freestanding (001)-oriented monoclinic Hf0.5Zr0.5O2 (P21/c) thin film with a thickness of 6 cation layers, Hf and Zr in alternate planes, 2×1 cell, bare, doped with 1 Ti for Hf per 53 Å² cell, dopants in the middle layers by r2SCAN+rVV10 (remark: not checked against measurements) -> average effective coordination number of Ti 5.2, mean Ti–ligand bond length 1.953 Å, average q_Bader(Ti) 2.34 e, average bond vector change in regions remote from the dopants 0.03 Å